First-principles data

With HSE06+D3, we obtain for the cadmium aluminum sulfide CdAl2S4 (space group Pnma) a total magnetic moment per atom of 0.00 μB per atom.
With DFT (r2SCAN), we obtain for the platinum germanide PtGe2 (space group P21/c) a total magnetic moment per atom of 0.00 μB per atom.
Calculations on FeRu2Al3 (space group Cmmm) with DFT (r2SCAN) yield a total magnetic moment per atom of 0.00 μB per atom.
With r2SCAN+rVV10, we obtain for the lead ruthenium oxide Pb4Ru4O13 (space group F-43m) a total magnetic moment per atom of 0.00 μB per atom.
Calculations on TiRu8Ge3Si4 (space group Pm-3m) with revTPSS yield a total magnetic moment per atom of 0.00 μB per atom.
Calculations on ordered Cs1.75Na0.25PtBr2Cl4 (space group Cmm2) with HSEsol yield a total magnetic moment per atom of 0.00 μB per atom.
With DFT (r2SCAN), we obtain for La7NdBi7IO32 (space group P1) (remark: 4f moments left out) a total magnetic moment per atom of 0.00 μB per atom.
With r2SCAN+rVV10, we obtain for CsBa3Si4 (space group Pmmn) a total magnetic moment per atom of 0.00 μB per atom.
With rev-vdW-DF2, we obtain for rhombohedral Sb2Te3 (space group R-3m) a total magnetic moment per atom of 0.00 μB per atom.
Calculations on La4O4(O2)3 (space group C2/m) with DFT (r2SCAN) yield a total magnetic moment per atom of 0.00 μB per atom.
Calculations on KAg2PS4 (space group I-42m) with hybrid DFT (HSE06) yield a total magnetic moment per atom of 0.00 μB per atom.
With r2SCAN+rVV10, we obtain for intermetallic Ba2Zn3Ga5 (space group P-4m2) a total magnetic moment per atom of 0.00 μB per atom.
With r2SCAN+rVV10, we obtain for orthorhombic CsMgH3 a total magnetic moment per atom of 0.00 μB per atom.
With DFT (r2SCAN), we obtain for the actinium bismuth oxide Ac2BiO2 (space group Cmce) a total magnetic moment per atom of 0.00 μB per atom.
With DFT (r2SCAN), we obtain for Nb2CSe2 (space group R-3m) a total magnetic moment per atom of 0.00 μB per atom.
With DFT (r2SCAN), we obtain for the thallium protactinium oxide TlPaO3 (space group Pm-3m) a total magnetic moment per atom of 0.00 μB per atom.
Calculations on BeSc2CO2 (space group P63mc) with DFT (r2SCAN) yield a total magnetic moment per atom of 0.00 μB per atom.
With hybrid DFT (HSE06), we obtain for SrAlAsTe (space group Pca21) a total magnetic moment per atom of 0.00 μB per atom.
Calculations on intermetallic Ba3CaMg2Sn3 (space group P4/nmm) with DFT (r2SCAN) yield a total magnetic moment per atom of 0.00 μB per atom.
With r2SCAN+rVV10, we obtain for YNiAl2 (space group Cmcm) a total magnetic moment per atom of 0.00 μB per atom.
With DFT (r2SCAN), we obtain for ScCu3Al2 (space group Cmmm) a total magnetic moment per atom of 0.00 μB per atom.
With DFT (LDA), we obtain for O3-NaTiO2 (space group R-3m) a total magnetic moment per atom of 0.00 μB per atom.
Calculations on KCuPtS3 (space group P-31m) with DFT (r2SCAN) yield a total magnetic moment per atom of 0.00 μB per atom.
With r2SCAN+U, we obtain for the aluminum vanadium oxide AlVO4 (space group I-4) a total magnetic moment per atom of 0.00 μB per atom.
Calculations on the hafnium titanium nitride HfTi5N6 (space group C2/m) with DFT (r2SCAN) yield a total magnetic moment per atom of 0.00 μB per atom.
With DFT (r2SCAN), we obtain for Li2Mg3Ge2Se8 (space group P21/m) a total magnetic moment per atom of 0.00 μB per atom.
Calculations on intermetallic La6Rh5 (space group Amm2) with DFT (r2SCAN) yield a total magnetic moment per atom of 0.00 μB per atom.
Calculations on Ag2Al (space group P4/nmm) with DFT (r2SCAN) yield a total magnetic moment per atom of 0.00 μB per atom.
Calculations on NaSbS2 (space group R-3) with hybrid DFT (HSE06) yield a total magnetic moment per atom of 0.00 μB per atom.
Calculations on the gold titanium telluride AuTiTe4 (space group P21/m) with r2SCAN+D4 yield a total magnetic moment per atom of 0.00 μB per atom.
With DFT (r2SCAN), we obtain for Na2Lu4Si9ON16 (space group Cm) a total magnetic moment per atom of 0.00 μB per atom.
Calculations on intermetallic W7Fe12Ga6 (space group R-3m) with DFT (r2SCAN) yield a total magnetic moment per atom of 1.14 μB per atom.